{"compound": "HgMgTe₄Zn₂", "space_group": "C2, no. 5", "method": "r2SCAN", "total energy with respect to the I-42m-ordered phase [meV/atom]": -6.625}
{"compound": "Cu2MoSe4", "space_group": "Ama2", "method": "LDA", "remark": "doubtful: it includes the strain energy of another functional's geometry", "total energy with respect to the I-42m-ordered phase [meV/atom]": 136.7}